Calculated properties

formula & case & theory & remark & ⟨σ$_{ion}$ v⟩ for Maxwellian electrons at kT_e = 2 eV [m³/s] & ⟨σ$_{ion}$ v⟩ for Maxwellian electrons at kT_e = 3 eV [m³/s] & ⟨σ$_{ion}$ v⟩ for Maxwellian electrons at kT_e = 5 eV [m³/s] & ⟨σ$_{ion}$ v⟩ for Maxwellian electrons at kT_e = 10 eV [m³/s] \\
\hline
gaseous HfMe(OMe) & name: methoxo(methyl)hafnium & binary-encounter-Bethe (BEB) theory on G0W0 levels//ωB97X-D3(BJ) & not checked against measurements & 2.1e-15 & 9e-15 & 3.6e-14 & 1.3e-13 \\
gaseous SiF3(NCO) & name: trifluoro(isocyanato)silane & binary-encounter-Bethe (BEB) theory on G0W0 levels//ωB97X-D3(BJ) & not checked against measurements & 3.8e-17 & 5.3e-16 & 5.5e-15 & 4.2e-14 \\
gaseous CoBr3 & name: cobalt tribromide & binary-encounter-Bethe (BEB) theory on G0W0 levels//ωB97X-D3(BJ) & not checked against measurements & 4.2e-16 & 3.7e-15 & 2.4e-14 & 1.2e-13 \\
gaseous NbCl5(thf) & name: pentachloro(tetrahydrofuran)niobium & binary-encounter-Bethe (BEB) theory on Hartree-Fock orbitals with an ωB97M-V threshold & not checked against measurements & 3.8e-16 & 4.1e-15 & 3.2e-14 & 1.9e-13 \\
gaseous Ta(O)Me3 & name: trimethyloxotantalum & binary-encounter-Bethe (BEB) theory on G0W0 levels//ωB97X-D3(BJ) & not checked against measurements & 3.4e-16 & 3.1e-15 & 2.2e-14 & 1.1e-13 \\
gaseous FeOBr2 & name: dibromooxoiron & binary-encounter-Bethe (BEB) theory on G0W0 levels//ωB97X-D3(BJ) & not checked against measurements & 2.9e-16 & 2.6e-15 & 1.8e-14 & 9.1e-14 \\
gaseous AlMe2(SMe) & name: (methanethiolato)dimethylaluminium & binary-encounter-Bethe (BEB) theory on G0W0 levels//ωB97X-D3(BJ) & not checked against measurements & 5.9e-16 & 4.5e-15 & 2.7e-14 & 1.3e-13 \\
gaseous HN3 & name: hydrazoic acid & binary-encounter-Bethe (BEB) theory on G0W0 levels//ωB97X-D3(BJ) & not checked against measurements & 7.7e-17 & 7.1e-16 & 5.2e-15 & 3e-14 \\
gaseous AlCl & name: aluminium monochloride & binary-encounter-Bethe (BEB) theory on G0W0 levels//ωB97X-D3(BJ) & not checked against measurements & 3.7e-16 & 2.6e-15 & 1.5e-14 & 6.4e-14 \\
gaseous LaBr3 & name: lanthanum tribromide & binary-encounter-Bethe (BEB) theory on G0W0 levels//ωB97X-D3(BJ) & not checked against measurements & 7.3e-16 & 5.9e-15 & 3.5e-14 & 1.6e-13 \\
gaseous LaI2(OH) & name: hydroxodiiodolanthanum & binary-encounter-Bethe (BEB) theory on G0W0 levels//ωB97X-D3(BJ) & not checked against measurements & 1.3e-15 & 8.5e-15 & 4.4e-14 & 1.8e-13 \\
gaseous GeCl & name: chlorogermylidyne radical & binary-encounter-Bethe (BEB) theory on G0W0 levels//ωB97X-D3(BJ) & not checked against measurements & 6.3e-16 & 3.5e-15 & 1.7e-14 & 7e-14 \\